First-principles data

According to GGA-PBEsol, La6 O2 Sn3 (I4/mmm) has a lowest zone-center optical phonon frequency (negative if imaginary) of 39.91 cm-1.

At the GGA-PBEsol level, Fe3PtPd2 (Pmmm) shows a lowest zone-center optical phonon frequency (negative if imaginary) of 73.55 cm-1.

According to GGA-PBEsol, Al3 As3 Ga2 Sb2 (I-4m2) has a lowest zone-center optical phonon frequency (negative if imaginary) of 50.30 cm-1.

At the GGA-PBEsol level, BaAgSn (P213) shows a lowest zone-center optical phonon frequency (negative if imaginary) of 24.45 cm-1.

According to GGA-PBEsol, Ga3 Ni1 Rh2 (P4/mmm) has a lowest zone-center optical phonon frequency (negative if imaginary) of 83.59 cm-1.

At the PET-MAD-S 1.6 (machine-learned potential) level, As2 B1 Ga2 Sb1 (Imm2) shows a lowest zone-center optical phonon frequency (negative if imaginary) of 90.18 cm-1.

According to MACE-MPA-0 (machine-learned potential), C1 Cr1 Mn2 (Cmcm) has a lowest zone-center optical phonon frequency (negative if imaginary) of 107.9 cm-1.

According to GGA-PBEsol, Pb4 S4 Se1 Sn1 (Imm2) has a lowest zone-center optical phonon frequency (negative if imaginary) of -72.68 cm-1.